Calculated properties

When an O atom (bonded to 2 In, 1 Ga and 1 Zn at 1.87 to 2.24 Å) in amorphous 4:1:1 indium-gallium-zinc oxide (non-defective cell, melt-quench realization 4) is calculated with LAK on r²SCAN geometries (remark: such values missed their lab check; a learned potential made the glass), the ¹⁷O quadrupolar coupling constant C_Q is 1.90 MHz.

We ran HSE06-D3(BJ)//r²SCAN+rVV10 on the etch step (*NH)(*O)2SiF + HF(g) + H2O(g) → (*NH)(*O)SiF2 + *OH + H2O(g) (HF breaking the Si-O back bond, with H2O as the proton's relay; NH in place of one of the site's O neighbours) on α-cristobalite SiO$_2$(101) slab terminated by 4.9 single Si–OH groups per nm² of surface (A$_{cell}$ = 1.63 nm²) (remark: not checked against measurements; a better way to the gas may need less) and found that its desorption energy of the gas-phase product is 0.69 eV.

When the reaction C6H5S* + H2O → PhSH + OH* at a full inhibitor layer of benzenethiol (bound by PhSH + NH2* → C6H5S* + NH3; 3.4 per nm²) on amorphous Si3N4 with 4.3 NH2 and 4.3 NH per nm² (1.16 nm² cell) is calculated with ωB97M-V//r²SCAN+rVV10 (remark: r2SCAN+rVV10 missed its lab check on layers' densities and losses; its edge-sharing tetrahedra may be unusually reactive; one patch of a glass that a learned potential made; the slab has a lower form), the surface reaction barrier starting from the adsorbed state is 1.25 eV, the transition-state energy referenced to the reactants at infinite separation is 1.00 eV, the adsorbed-product state energy with respect to the isolated reactants is -0.64 eV, the reaction energy between isolated reactants and isolated products is 0.05 eV and the desorption energy of the gaseous by-product is 0.70 eV.

We ran r²SCAN+rVV10 on diethyl disulfide adsorbed on clean (110) facet of W (in-plane cell area 1.13 nm²) (remark: a lower, reacted state exists) and found that its adsorption energy for molecular (undissociated) adsorption, negative if favourable is -2.51 eV.

We ran rev-vdW-DF2 on Al(acac)(CH$_3$) adsorbed on Al/Ni-terminated NiAl(110) (acac: acetylacetonate) (remark: this method missed its lab check) and found that its reaction energy to form it from solid aluminum and gaseous CH$_4$, H$_2$O and H$_2$ is 2.85 eV.

When a Cl atom (bonded to C; one of 4 alike) of gaseous carbon tetrachloride (CCl4) (isolated molecule) is calculated with r²SCAN ΔSCF on r²SCAN+rVV10 geometries, the Cl 2p3/2 photoelectron peak position on a vacuum-referenced binding-energy scale calibrated with one experimental line is 206.87 eV, the Cl 2p3/2 XPS chemical shift referenced to the Cl atom bonded to H in the free HCl molecule is -0.52 eV, the initial-state contribution to the Cl 2p3/2 core-level shift relative to Cl bonded to H in gas-phase HCl is 0.72 eV and the screening term in ΔE$_B$(Cl 2p3/2) relative to H-bound Cl in HCl(g) is -1.24 eV.

When anti-site disordering in Mo$_3$Al [Pm$\bar{3}$n, No. 223] (S$_{LRO}$ = 0.75, versus 1 for the ordered crystal and 0 for random site occupancy, static ions, orientational average) is calculated with PBEsol + Kubo-Greenwood (remark: not checked against measurements), the residual electrical resistivity is 116 uOhm cm.

When gaseous SiEtCl3 (name: trichloro(ethyl)silane) is calculated with r²SCAN-D4//ωB97X-D3(BJ) (remark: this method's mean absolute error is over its lab check's limit), the AEA is 0.45 eV.

We ran CCSD(T)//ωB97X-D3(BJ) on the gas-phase electron-impact dissociative ionization PtCl(CO) + e⁻ → Cl⁺ + Pt(CO) + 2e⁻ (remark: not checked against measurements) and found that its thermochemical threshold E$_{th}$(0 K) is 15.87 eV.

When interstitial Au (Au$_{\mathrm{i}}$) in baddeleyite-type HfO$_2$ (charge 0, spin 1/2, about C1 symmetry, nucleus: O with 4 Hf at 2.13 to 2.33 Å, 2.95 Å from the atom with the most spin) is calculated with r²SCAN on HSE06 geometries (remark: this charge is never the stable one; in a test radical the isotropic part was over 25% off the all-electron value), the ¹⁷O Fermi contact term is -13.7 MHz and the ¹⁷O axial hyperfine parameter b with A∥ = a + 2b is -5.07 MHz.

When an O atom (neighbours Ga at 1.86 Å (which has 4 O), In at 2.12 Å (5 O), In at 2.28 Å (6 O), In at 2.47 Å (5 O); 2.33 Å from the defect) at interstitial H (charge -1; as H on metal; nearest metals In at 1.9 Å, Zn at 1.9 Å, Zn at 2.4 Å, In at 2.5 Å and Ga at 3.2 Å) in amorphous In-Ga-Zn oxide (In:Ga:Zn = 5:1:6) is calculated with LAK on r²SCAN geometries (remark: such values missed their lab check; a learned potential made the glass; usually not the lowest form at this charge), the ¹⁷O quadrupolar coupling constant C_Q is 4.45 MHz and the EFG asymmetry parameter η is 0.29.

When interstitial Mn (Mn$_{\mathrm{i}}$) in wurtzite GaN (under the most favourable growth conditions for the dopant, Δμ_Mn = -0.39 eV relative to the elemental phase) is calculated with r²SCAN with HSE06 band edges (remark: a lower state may be missing; the defect may not keep this charge in a larger cell; an unsure finite-size correction; not checked against measurements), the formation energy E$_f$ of the defect with charge +4 for a Fermi level at the top of the valence band is 1.29 eV.

When LaPd [Cmcm, No. 63] ((100) surface orientation, [001] transport direction, no grain boundaries, purely diffuse surface scattering) is calculated with r²SCAN + a Boltzmann size-effect model (remark: not checked against measurements; its bulk resistivity comes from a calculation that missed its lab check), the 295 K resistivity of a 5 nm-thick film is 22.6 uOhm cm, the 295 K resistivity of a 10 nm-thick film is 20.0 uOhm cm and the 295 K resistivity of a 20 nm-thick film is 18.6 uOhm cm.

When the reaction of CuCl with N$_2$H$_4$ to form Cu(NH$_2$NH) and HCl in the gas phase is calculated with PBE0-D3(BJ)//ωB97X-D3(BJ) (remark: the same calculation in ωB97M-V missed its lab check on transition metals' reaction enthalpies), the enthalpy of reaction at 298 K is 138.7 kJ mol⁻¹.

When SrPtIn$_4$ [Cmcm, No. 63] (r²SCAN geometry, a < c < b setting) is calculated with r²SCAN+SOC + Boltzmann transport with a constant mean free path (remark: the same calculation in r2SCAN missed its lab check), the Hall carrier concentration n$_H$ at 295 K (from the magnitude of the mean R$_H$) is 14.0 ×10²² cm⁻³ and the carrier Hall mobility normalised to a mean free path of 1 nm at 295 K is 0.232 cm²/Vs.

When the second transition state in the aqueous cleavage of the Si-O bond of SiF3-OSi(NH2)3 (a cluster model of silicon oxynitride) by OH⁻ (3 further explicit waters, etchant at 1 mol/L, associative path; at this point: 2 H transfers) is calculated with ωB97M-V/SMD//B3LYP-D4, the Wiberg bond order between the central Si and the leaving O is 0.71, the intrinsic atomic orbital partial charge on the central silicon atom is 2.02 e and the leaving-oxygen IAO charge is -1.03 e.

We ran ωB97M-V//ωB97X-D3(BJ) on the gas-phase dissociation WF5(NHMe)⁻ → WF5⁻ + NHMe (remark: not checked against measurements) and found that its dissociation energy D_0 is 3.47 eV.

When an O atom (bonded to 2 Ga and 2 Zn; 2.83 Å from the defect) at an O vacancy holding two H (charge +2; as one H on metal and a hydroxyl; the missing O was bonded to 3 In and 1 Ga; nearest metals Ga at 1.8 Å, In at 2.3 Å, In at 2.5 Å, In at 2.5 Å and Ga at 3.6 Å) in amorphous 2:1:2 indium-gallium-zinc oxide is calculated with LAK on r²SCAN geometries (remark: such values missed their lab check; a learned potential made the glass; the sign means little, as η is near 1), the ¹⁷O quadrupolar coupling constant C_Q is 2.47 MHz.

We ran r²SCAN+rVV10 on a Br atom (bonded to Br, and to Ir of the surface) of intact adsorbed Br2 on 0.25 ML O(fcc)/Ir(111)-(2×2) (0.98 nm⁻² coverage) (remark: at best metastable, as a reacted form is lower) and found that its length of the Br–Br bond is 2.49 Å, its Br–Ir bond length to the surface is 2.45 Å and its vertical position with respect to the top non-H surface atom prior to adsorption is 1.1 Å.

We ran LAK on r²SCAN geometries on an O atom (bonded to 2 Ga and 1 Zn; 3.33 Å from the defect) at interstitial H (charge -1; as a hydroxyl; nearest metals Zn at 2.4 Å, Ga at 2.6 Å, In at 2.6 Å, In at 2.7 Å and Ga at 2.9 Å) in low-density non-crystalline InGaZnO$_4$ (mass density 5.24 g/cm³) (remark: such values missed their lab check; a learned potential made the glass; metals trap two of the electrons, and in HSE06 such forms are almost never as stable as charge +1) and found that its ¹⁷O quadrupolar coupling constant C_Q is 4.57 MHz.

When a freestanding [110]-oriented nanowire, 0.81 nm in diameter, of CoSi [P2$_1$3, No. 198] (wire stoichiometry Co$_{15}$Si$_{15}$, 30 atoms in the 1D unit cell) is calculated with RPBE on rescaled r²SCAN geometries, the electronic density of states at the Fermi energy, N(E$_F$) is 0.624 states/(eV atom).

When a free-standing 0.78 nm thick (111) film of RuAl [Pm-3m] (9 atomic layers, both faces Al-terminated, with 6.5 O atoms/nm² adsorbed in an ordered layer on the top face) is calculated with RPBE on rescaled r²SCAN geometries, the N(E$_F$) per atom of the conductor is 0.560 states/(eV atom).

We ran HSE06 (partly with r²SCAN force constants) + T-matrix and Boltzmann transport on In on the B site (In$_{\mathrm{B}}$) in cubic BN (uncharged defects, concentration 1×10^20 cm^-3) (remark: the same calculation in r2SCAN missed its lab check; from a small supercell, whose images affect the defect strongly) and found that its κ$_{lat}$ at room temperature with boundary scattering (L = 20 nm) is 57.2 W/m·K, its κ$_{lat}$ at room temperature with boundary scattering (L = 100 nm) is 138 W/m·K and its κ$_{lat}$ at room temperature with boundary scattering (L = 1000 nm) is 228 W/m·K.

We ran PBEsol on a single W atom adsorbed on Cu(111) at a biaxial strain of −1.5% (remark: not checked against measurements) and found that its ΔE$_{hop}$, easy direction is 0.033 eV.

When Y–Gd co-doped polar o-phase HfO$_2$ (Pca2_1) with Y on 3.12% and Gd on 3.12% of cation sites, compensated by vacancies on 1.56% of O sites (fully relaxed (zero stress), one Hf$_{30}$YGdO$_{63}$ SQS realization, single ferroelectric domain, Voigt axes 1 ∥ long lattice vector and 3 ∥ P counted from fluorite) is calculated with LDA (remark: not checked against measurements), the piezoelectric coefficient d$_{33}$ is -2.8 pm/V, the piezoelectric coefficient d$_{31}$ is -0.8 pm/V, the piezoelectric coefficient d$_{32}$ is -2.1 pm/V, the piezoelectric coefficient d$_{15}$ is -1.3 pm/V, the piezoelectric coefficient d$_{24}$ is 7.5 pm/V and the d$_{33,f}$ with in-plane substrate clamping, along c is -3.78 pm/V.

When the transition state of the gas-phase silylation SiH2Cl2 + Si2Cl6 → SiHCl2SiCl3 + SiHCl3 (singlet path) is calculated with ωB97X-D3(BJ), the abs(ν$_{imag}$) is 206 cm^-1, the d(Si–Si) of the additional bond between the reactants is 2.60 Å, the Si-Si Mayer index, additional bond between the reaction partners is 0.37 and the net charge of the first reactant fragment from Hirshfeld population analysis is 0.06 e.

When the gas-phase reaction between WO$_2$Cl$_2$ and SiH$_4$ yielding the addition product W(SiH$_3$O)(OH)Cl$_2$ is calculated with PW6B95-D3(BJ)//ωB97X-D3(BJ) (remark: not checked against measurements; strong spin-orbit coupling is left out), the ΔH‡(298 K) relative to separated reactants on the singlet surface is 196.3 kJ mol⁻¹.

When W on the Cu site (W$_{\mathrm{Cu}}$) in CuAl [C2/m, No. 12] (Cu site with multiplicity 2 and Wyckoff letter a, axes chosen so that β = 125°) is calculated with RPBE (remark: not checked against measurements), the formation energy above that of the most favorable W site, at the Cu-rich extreme where the formation energy of a native defect falls to zero is 0.68 eV, the formation energy above that of the most favorable W site, at the Al-rich extreme where the formation energy of a native defect falls to zero is 0.68 eV and the defect formation energy relative to the lowest-energy W site, with chemical potentials halfway between their extremes is 0.68 eV.

We ran PW6B95-D3(BJ)//ωB97X-D3(BJ) on an intermediate of the gas-phase ligand exchange Ru(EtCp)2 + Al(CH3)3 → Ru(EtCp)(CH3) + Al(EtCp)(CH3)2 (singlet, with both the reactant and the product bonds) (remark: not checked against measurements) and found that its H(298 K) − ΣH(free reactants, 298 K) is 119.2 kJ mol⁻¹.

We ran DD-r²SCAN on Bi on the Ti site (Bi$_{\mathrm{Ti}}$) in anatase (TiO$_2$) (ground-state structure at each charge state q) (remark: not checked against measurements) and found that its lowest principal value of the defect elastic dipole, q = -1, Fermi energy at the valence-band maximum (expansion positive) is 24.5 eV, its middle of the three eigenvalues of the elastic dipole P, charge state q = -1, Fermi level pinned at the VBM, P > 0 for expansion is 28.1 eV and its highest elastic dipole principal value for the defect with charge -1, Fermi level at the top of the valence band (expansion positive) is 28.1 eV.

We ran a mean-field microkinetic model on optB88-vdW//rev-vdW-DF2 (worse than guessing on published processes) on thermal ALD of Al$_3$Ta on its own Al-terminated (110) face with Ta(N(CH$_3$)$_2$)5 in the first half-cycle and Al(C$_2$H$_5$)$_3$ in the second (doses: 10 Pa for 2 s then 100 Pa for 10 s, with 5 s purges) (remark: this model missed its lab check; the model has no sink for the precursor's carbon, so any that stays limits growth; the cycles deposit an excess of the co-reactant's metal, with solid AlN favoured; the co-reactant alone keeps depositing its own metal) and found that its net growth per cycle (GPC) of Al at 200 °C is 27 atoms/nm², its net growth per cycle (GPC) of Ta at 200 °C is 0.035 atoms/nm², its net growth per cycle (GPC) of Al at 300 °C is 760 atoms/nm² and its net growth per cycle (GPC) of Ta at 300 °C is 0.015 atoms/nm².

We ran transition-state theory on rev-vdW-DF2 on r²SCAN+rVV10 geometries on one He atom on free-standing graphene with a divacancy whose 4 rim atoms are replaced by O (remark: not checked against measurements; rough, by a factor of ten or more; no tunnelling) and found that its log10 of the permeation rate per pore in s⁻¹ from the gas at 1 bar and 25 °C is -17.8 and its log10 of the permeation rate per pore in s⁻¹ from the gas at 1 bar and 400 °C is -4.2.